First-principles data

Formula & System & Theory & Remark & Result \\
\hline
hydroxylated monoclinic ZrO2(-111), with 4.5 bridging OH per nm² & reaction O-[C4H12NSi]* + Zr(NMe2)4 → O-Zr(NMe2)3* + [C4H12NSi]NMe2* (Zr(NMe2)4 = tetrakis(dimethylamido)zirconium) at a full inhibitor layer of bis(dimethylamino)dimethylsilane (bound by SiMe2(NMe2)2 + H* → SiC4H12N* + C2H7N; 2.3 per nm²), less one molecule per cell,, 1.33 nm² cell, gas at 10 Pa & transition-state theory on rev-vdW-DF2//r2SCAN+rVV10 & not checked against measurements; an unconfirmed saddle; other bonds change too; the product can fall back, so it assumes a further step that takes 1 s; with estimated vibrations & log10 of the net rate per site in s⁻¹, ignoring competing reactions (150 °C) -35.6; log10 of the net rate per site in s⁻¹, ignoring competing reactions (250 °C) -30.4; log10 of the net rate per site in s⁻¹, ignoring competing reactions (350 °C) -27.3 \\
bare Ru(0001) surface & reaction HfCp2Me2 → Hf(C5H5)Me2* + C5H5* (HfCp2Me2 = bis(cyclopentadienyl)dimethylhafnium), 10 Pa gas pressure, 1.01 nm² cell & transition-state theory on rev-vdW-DF2//r2SCAN+rVV10 & this method missed its lab check on sticking probabilities; a higher saddle may lie on the way; crowded by its periodic images & log10 of the net rate per site in s⁻¹, ignoring competing reactions (150 °C) 4.1; log10 of the net rate per site in s⁻¹, ignoring competing reactions (250 °C) 4.1; log10 of the net rate per site in s⁻¹, ignoring competing reactions (350 °C) 4.1; log10 of the net rate per site in s⁻¹, ignoring competing reactions (450 °C) 4.0 \\
bare W(110) surface & reaction MoOCl4 → MoOCl3* + Cl* at a full inhibitor layer of butanal (bound by butanal → C4H7O* + ½ H2; 4.0 per nm²), less one molecule per cell,, 10 Pa gas pressure, 1.48 nm² cell & transition-state theory on optB88-vdW//r2SCAN+rVV10 & not checked against measurements; from a constrained structure, not a true saddle; the inhibitors move aside, over an unknown barrier; the product can fall back, so it assumes a further step that takes 1 s; with estimated vibrations & log10 of the net rate per site in s⁻¹, ignoring competing reactions (250 °C) -0.1; log10 of the net rate per site in s⁻¹, ignoring competing reactions (400 °C) 0.0; log10 of the net rate per site in s⁻¹, ignoring competing reactions (550 °C) 0.0 \\
amorphous HfO2 surface with an OH density of 6.7 nm⁻² & reaction O-H* + HfCp(OMe)3 → O-Hf(OMe)3* + CpH (HfCp(OMe)3 = (cyclopentadienyl)trimethoxohafnium) at a full inhibitor layer of bis(dimethylamino)dimethylsilane (bound by SiMe2(NMe2)2 + H* → SiC4H12N* + C2H7N; 1.7 per nm²), 10 Pa gas pressure, 1.19 nm² cell & transition-state theory on rev-vdW-DF2//r2SCAN+rVV10 & not checked against measurements; one patch of a glass that a learned potential made; with estimated vibrations & log10 of the net rate per site in s⁻¹, ignoring competing reactions (150 °C) -14.5; log10 of the net rate per site in s⁻¹, ignoring competing reactions (250 °C) -13.3; log10 of the net rate per site in s⁻¹, ignoring competing reactions (350 °C) -12.4 \\
amorphous Si3N4, surface groups: 4.3 NH2/nm² + 4.3 NH/nm² & reaction NH2* + OctPO3H2 → C8H18O3P* + NH3 (OctPO3H2 = octylphosphonic acid), 10 Pa gas pressure, 2.33 nm² cell & transition-state theory on ωB97M-V//r2SCAN+rVV10 & r2SCAN+rVV10 missed its lab check on sticking probabilities; its edge-sharing tetrahedra may be unusually reactive; one patch of a glass that a learned potential made; other bonds change too; the slab has a lower form; with estimated vibrations & log10 of the net rate per site in s⁻¹, ignoring competing reactions (150 °C) 4.3; log10 of the net rate per site in s⁻¹, ignoring competing reactions (250 °C) 4.2; log10 of the net rate per site in s⁻¹, ignoring competing reactions (350 °C) 4.2; log10 of the net rate per site in s⁻¹, ignoring competing reactions (450 °C) 3.9 \\
amorphous SiO2 surface with an OH density of 4.1 nm⁻² & reaction O-H* + Si3H8 → O-SiH2(SiH3)* + SiH4, 10 Pa gas pressure, 1.45 nm² cell & transition-state theory on r2SCAN+rVV10 & this method missed its lab check on sticking probabilities; one patch of a glass that a learned potential made; the slab has a lower form; with estimated vibrations & log10 of the net rate per site in s⁻¹, ignoring competing reactions (150 °C) -15.5; log10 of the net rate per site in s⁻¹, ignoring competing reactions (250 °C) -12.8; log10 of the net rate per site in s⁻¹, ignoring competing reactions (350 °C) -11.0; log10 of the net rate per site in s⁻¹, ignoring competing reactions (450 °C) -9.6 \\
amorphous Al2O3 surface with an OH density of 7.2 nm⁻² & reaction Mo(CO)6 → Mo(CO)5* + CO at a full inhibitor layer of benzotriazole (bound by benzotriazole + OH* → C6H4N3* + H2O; 3.6 per nm²), less one molecule per cell,, 10 Pa gas pressure, 1.11 nm² cell & transition-state theory on HSE06-D3(BJ)//r2SCAN+rVV10 & not checked against measurements; one patch of a glass that a learned potential made; the slab has a lower form; with estimated vibrations & log10 of the net rate per site in s⁻¹, ignoring competing reactions (150 °C) -10.1; log10 of the net rate per site in s⁻¹, ignoring competing reactions (250 °C) -8.3; log10 of the net rate per site in s⁻¹, ignoring competing reactions (350 °C) -7.1 \\
bare Cu(111) & reaction HfCl4 → HfCl3* + Cl* at a full inhibitor layer of 1-octanethiol (bound by OctSH → C8H17S* + ½ H2; 6.1 per nm²), 1.48 nm² cell, gas at 10 Pa & transition-state theory on r2SCAN+rVV10 & not checked against measurements; from a constrained structure, not a true saddle; the final products' energy is unknown; the inhibitors move aside, over an unknown barrier; with estimated vibrations & log10 of the net rate per site in s⁻¹, ignoring competing reactions (150 °C) -36.5; log10 of the net rate per site in s⁻¹, ignoring competing reactions (250 °C) -29.5; log10 of the net rate per site in s⁻¹, ignoring competing reactions (350 °C) -24.7 \\
TiN(100) (clean surface) & reaction Ru(EtCp)(dmpd) → Ru(EtCp)* + dmpd* (Ru(EtCp)(dmpd) = (2,4-dimethylpentadienyl)(ethylcyclopentadienyl)ruthenium) at a full inhibitor layer of bis(dimethylamino)dimethylsilane (bound by SiMe2(NMe2)2 → SiC4H12N* + C2H6N*; 1.1 per nm²), less one molecule per cell,, 10 Pa gas pressure, 1.78 nm² cell & transition-state theory on r2SCAN+rVV10 & not checked against measurements; from a constrained structure, not a true saddle; its electronic state is in doubt; with estimated vibrations & log10 of the net rate per site in s⁻¹, ignoring competing reactions (150 °C) -16.6; log10 of the net rate per site in s⁻¹, ignoring competing reactions (250 °C) -13.7; log10 of the net rate per site in s⁻¹, ignoring competing reactions (350 °C) -11.8 \\